orthorhombic VSb (Pnma) by r²SCAN -> V-site μ$_{spin}$ magnitude (incl. SOC) 2.07 μ_B